Calculated properties

We ran PBE+D3(BJ) on GeSiC2 (space group P-6m2) (at 4 GPa) and found that its change in volume is -8.228 %.

We ran rev-vdW-DF2 on P2 Pb1 Si1 (space group R3m, no. 160) (at p = 3 GPa) and found that its change in volume is -8.595 %.

When ordered Hf0.5Ti0.5N (space group P4/mmm, no. 123) (at p = 10 GPa) is calculated with PBEsol, the change in volume is -3.170 %.

When C1 Hf1 N2 W2 (space group P3m1, no. 156) (at p = 9 GPa) is calculated with r2SCAN, the change in volume is -2.584 %.

We ran LDA on Bi2SbS3 (space group P-3m1) (at 0.5 GPa) and found that its change in volume is -0.771 %.

We ran PBEsol on ferroelectric LiNbO3 (space group R3c, no. 161) (at p = 6 GPa) and found that its change in volume is -4.590 %.

We ran rev-vdW-DF2 on Ag1 Bi1 Cl1 N1 (space group R3m, no. 160) (at p = 1 GPa) and found that its change in volume is -1.416 %.

When O6 Sn1 Sr2 Zr1 (space group P4/mmm, no. 123) (at p = 6 GPa) is calculated with PBEsol, the change in volume is -3.365 %.

When Ni3 Pd1 Si2 (space group P-3m1, no. 164) (at p = 1.5 GPa) is calculated with PBE, the change in volume is -0.806 %.

When I1 P1 W1 (space group P-6m2, no. 187) (at p = 2 GPa) is calculated with PBE+D3(BJ), the change in volume is -2.268 %.

When ordered GeSe0.4Te0.6 (space group R-3m, no. 166) (at p = 0.5 GPa) is calculated with r2SCAN, the change in volume is -0.844 %.

We ran PBEsol on Al1 La2 O6 Sc1 (space group P4/mmm, no. 123) (at p = 3 GPa) and found that its change in volume is -1.533 %.

We ran PBE on InCuH2O2 (space group P-4m2) (at 4 GPa) and found that its change in volume is -5.714 %.

We ran PBE on O6 Pb2 Ti1 Zr1 (space group P4/mmm, no. 123) (at p = 6 GPa) and found that its change in volume is -3.400 %.

When Al4 In2 N1 Sb5 (space group P3m1, no. 156) (at p = 3 GPa) is calculated with PBEsol, the change in volume is -5.132 %.

We ran PBEsol on TiNbO4 (space group I-4m2) (at 7.5 GPa) and found that its change in volume is -7.305 %.

We ran PBE+D3(BJ) on ZnGeN2 (space group P-6m2) (at 8 GPa) and found that its change in volume is -8.526 %.

We ran LDA on Ir1 Ni1 Pt2 Si2 (space group R-3m, no. 166) (at p = 4 GPa) and found that its change in volume is -2.025 %.

We ran PBEsol on 14H-SiC (space group P3m1) (at 2.5 GPa) and found that its change in volume is -1.094 %.

When Sn4ZnSe5 (space group I4/mmm) (at 2 GPa) is calculated with r2SCAN, the change in volume is -5.464 %.

When anti-ThCr2Si2-type Er2BiO2 (at p = 8 GPa) is calculated with PBEsol, the change in volume is -10.68 %.

We ran PBE on Al2 Mo1 (space group I41/amd, no. 141) (at p = 2 GPa) and found that its change in volume is -1.341 %.

We ran r2SCAN on InGa2P2As (space group P3m1) (at 2 GPa) and found that its change in volume is -2.536 %.

When gray selenium (Se) (at p = 4 GPa) is calculated with PBE+D3(BJ), the change in volume is -10.53 %.